Calculated properties

DFT-r2SCAN predicts that AgLuOSe (No. 129) has a calculated band gap of 1.35 eV. evGW@r2SCAN gives ordered Zn0.5Cd0.5S0.25Se0.5Te0.25 (No. 8) a calculated band gap of 1.86 eV. DFT-HSE06 gives CsCl-type PdMn (strained +5.4% in shear between [110] and [001]) (remark: not the ground state) a calculated band gap of 0.00 eV. Experiment gives unstrained PdMn (P4/mmm) a band gap of 0 eV (metallic, no gap). B3LYP gives CsFeF6 (R-3m) (on the lattice of FrFeF6) a calculated band gap of 4.14 eV. DFT-HSE06 gives AlYLu2O6 (No. 148) a calculated band gap of 5.68 eV. DD-RSH-CAM predicts that Cd2YPO6 (No. 148) has a calculated band gap of 4.85 eV. mBEEF predicts that ordered Hf1.5Zr0.25Ti0.25Rh (No. 107) has a calculated band gap of 0.00 eV. rSCAN gives PbSi3C3Sn (No. 6) a calculated band gap of 0.00 eV.